{"compound": "orthorhombic TiAu₂Cs₂Te₄", "space_group": "C222, orthorhombic", "method": "hybrid DFT (HSE06)", "computed energy band gap [eV]": 1.33}
{"compound": "orthorhombic U₂O₂Cl₄F", "space_group": "Cmmm, orthorhombic", "method": "hybrid DFT (HSE06)", "computed energy band gap [eV]": 1.32}